Calculated properties

r2SCAN+rVV10 run on Sc/W co-substituted Pca2₁ Hf0.5Zr0.5O2 (Sc on 6.25% of cation sites, W on 3.12% of cation sites), mechanically free, single SQS configuration Zr15Hf14Sc2WO64, uniform polarization flip, spacer layers turn polar and polar layers turn into spacers (remark: another path to the same state is lower) finished: V‡ per cation site = 35.54 Å^3, computed energy gap (at the transition state) = 3.4 eV
r2SCAN+rVV10 run on antipolar o-ZrO2 (Pbca) with Ce substituted at 6.25% of the cation sites, Zr30Ce2O64 SQS supercell, one configuration, matched to the polar phase's (111) plane at +1% biaxial strain, own lowest-energy orientation finished: volume/cation = 34.58 Å^3, mean in-plane stress (tensile positive) = 4.3 GPa
r2SCAN+rVV10 run on Zn/W co-substituted Pca2₁ Hf0.5Zr0.5O2 (Zn on 6.25% of cation sites, W on 6.25% of cation sites), stress-free, one Hf14Zr14Zn2W2O64 SQS, homogeneous ferroelectric reversal along the tetragonal-mediated path finished: V‡ per cation site = 33.53 Å^3, computed energy gap (at the transition state) = 3.1 eV
r2SCAN+rVV10 run on Al/Ta co-substituted Pca2₁ ZrO2 (Al on 6.25% of cation sites, Ta on 6.25% of cation sites), ε = 0% (biaxial), (001) film, Zr28Al2Ta2O64 SQS supercell, uniform P reversal along the tetragonal-mediated path finished: V‡ per cation site = 33.55 Å^3, computed energy gap (at the transition state) = 4.3 eV
r2SCAN+rVV10 run on (B, Y) co-doped layered hexagonal AlN with 8.33% B and 8.33% Y on the cation sites, layers held flat, cell and ions relaxed to zero stress, single Al40B4Y4N48 SQS cell finished: volume/cation = 20.31 Å^3, lattice constant ratio (c/a) = 1.299
r2SCAN+rVV10 run on wurtzite ZnO containing 8.33 at.% cadmium relative to total cations, (0001) epitaxial film, biaxial strain of -1%, alloy modelled by one Zn44Cd4O48 SQS, spatially uniform P reversal passing through hexagonal BN-like layers finished: V‡ per cation site = 21.55 Å^3, c/a (TS) = 1.485, computed energy gap (at the transition state) = 1.4 eV
r2SCAN+rVV10 run on antipolar o-HfO2 (Pbca) with Ce substituted at 6.25% of the cation sites, Hf30Ce2O64 SQS supercell, one configuration, matched to the polar phase's (001) plane at +1% biaxial strain, own lowest-energy orientation finished: volume/cation = 33.70 Å^3, mean in-plane stress (tensile positive) = 3.6 GPa
r2SCAN+rVV10 run on non-polar orthorhombic (Pbcn) ZrO2 with Y on 6.25% of the cation sites and Cl on 3.12% of the anion sites, stress-free, one quasi-random Zr30Y2O62Cl2 cell finished: volume/cation = 37.65 Å^3
r2SCAN+rVV10 run on Mg/Mo co-substituted Pca2₁ HfO2 (Mg on 3.12% of cation sites, Mo on 3.12% of cation sites), mechanically free, single SQS configuration Hf30MgMoO64, uniform polarization flip, spacer layers turn polar and polar layers turn into spacers (remark: another path to the same state is lower) finished: V‡ per cation site = 35.09 Å^3, computed energy gap (at the transition state) = 2.5 eV
r2SCAN+rVV10 run on cation-deficient wurtzite Al0.75Sc0.25N with 2.08% of cation sites vacant to compensate Zr on 6.25% of cation sites, (0001) film biaxially strained by -3%, one Al32Sc12Zr3N48 SQS, P reversal in 48 f.u., lowest path found, path unconstrained finished: V‡ per cation site = 22.79 Å^3, c/a (TS) = 1.641, computed energy gap (at the transition state) = 2.8 eV
r2SCAN+rVV10 run on wurtzite AlN with 4.17% Be and 4.17% Ti on the cation sublattice, stress-free, one Al44Be2Ti2N48 SQS, homogeneous ferroelectric reversal along the path through the layered-hexagonal nonpolar reference finished: V‡ per cation site = 19.50 Å^3, c/a (TS) = 1.296, computed energy gap (at the transition state) = 2.1 eV
r2SCAN+rVV10 run on polar orthorhombic (Pca21) ZrO2 with Y on 3.12% of the cation sites, Gd on 3.12% of the cation sites and compensating vacancies on 1.56% of the O sites, stress-free, one quasi-random Zr30YGdO63 cell, uniform polarization reversal with the polar and spacer layers swapping roles (remark: 4f levels left out) finished: V‡ per cation site = 34.29 Å^3, computed energy gap (at the transition state) = 4.0 eV
r2SCAN+rVV10 run on zinc-blende-type GaN alloyed with Mg and Ge at cation fractions of 4.17% and 4.17%, respectively, cell and ions relaxed to zero stress, single Ga44Mg2Ge2N48 SQS cell finished: volume/cation = 22.70 Å^3
r2SCAN+rVV10 run on layered hexagonal (held flat) GaN with Mg on 4.17% of the cation sites and Ta on 2.08% of the cation sites, stress-free, one quasi-random Ga45Mg2TaN48 cell finished: volume/cation = 22.32 Å^3, lattice constant ratio (c/a) = 1.413
r2SCAN+rVV10 run on wurtzite AlN with Zn on 12.5% of the cation sites and W on 4.17% of the cation sites, stress-free, one quasi-random Al40Zn6W2N48 cell, lowest unconstrained path found for polarization reversal in 48 formula units finished: V‡ per cation site = 21.90 Å^3, c/a (TS) = 1.619, computed energy gap (at the transition state) = 1.0 eV
r2SCAN+rVV10 run on rs-GaN with 4.17 cation% Sr and 4.17 cation% Zr, cell and ions relaxed to zero stress, single Ga44Sr2Zr2N48 SQS cell finished: volume/cation = 19.67 Å^3
r2SCAN+rVV10 run on zinc-blende-type AlN alloyed with Li and Ti at cation fractions of 2.08% and 4.17%, respectively, cell and ions relaxed to zero stress, single Al45Ti2LiN48 SQS cell finished: volume/cation = 20.99 Å^3
r2SCAN+rVV10 run on polar orthorhombic (Pca21) ZrO2 with N on 3.12% of the anion sites and compensating vacancies on 1.56% of the O sites, (111) thin film, ε_biaxial = 0%, Zr32O61N2 supercell, coherent switching via Pbcm with oxygen passing through the cation layers finished: V‡ per cation site = 33.51 Å^3, computed energy gap (at the transition state) = 3.1 eV
r2SCAN+rVV10 run on Mg-doped tetragonal (P42/nmc) Hf0.75Zr0.25O2 with Mg on 6.25% of cation sites and compensating vacancies on 3.12% of O sites, cell and ions relaxed to zero stress, single Hf23Zr7Mg2O62 SQS cell (remark: the tetragonal cell is distorted, and is tetragonal only on average) finished: volume/cation = 33.00 Å^3
r2SCAN+rVV10 run on Hf0.25Zr0.75O2:Si (Pca2₁, Si on 6.25% of cation sites), stress-free, one Zr23Hf7Si2O64 SQS, homogeneous ferroelectric reversal along the tetragonal-mediated path (remark: a more distorted form of the stress-free polar phase is lower) finished: V‡ per cation site = 33.72 Å^3, computed energy gap (at the transition state) = 4.4 eV
r2SCAN+rVV10 run on polar orthorhombic (Pca21) Hf0.5Zr0.5O2 with N on 3.12% of the anion sites and compensating vacancies on 1.56% of the O sites, film orientation (111), -2% biaxial strain, Hf16Zr16O61N2 simulation cell, one quasi-random structure finished: volume/cation = 32.92 Å^3, d_polar, anion average, referenced to fluorite sites = 0.279 Å, mean in-plane stress (tensile positive) = -7.8 GPa
r2SCAN+rVV10 run on polar orthorhombic (Pca21) ZrO2 with Gd on 12.5% of the cation sites and F on 6.25% of the anion sites, unstressed, one Zr28Gd4O60F4 SQS, +P to −P along the lowest unconstrained path located, 32 f.u. switched (remark: 4f levels left out) finished: V‡ per cation site = 34.98 Å^3, computed energy gap (at the transition state) = 4.5 eV
r2SCAN+rVV10 run on wurtzite GaN with 12.5% Mg and 4.17% Mo on the cation sublattice, stress-free, one Ga40Mg6Mo2N48 SQS, homogeneous ferroelectric reversal along the path through the layered-hexagonal nonpolar reference finished: V‡ per cation site = 22.45 Å^3, c/a (TS) = 1.390, computed energy gap (at the transition state) = 1.1 eV
r2SCAN+rVV10 run on tetragonal (P42/nmc) HfO2 with Ba on 3.12% of the cation sites and Mo on 3.12% of the cation sites, stress-free, one quasi-random Hf30BaMoO64 cell finished: volume/cation = 33.72 Å^3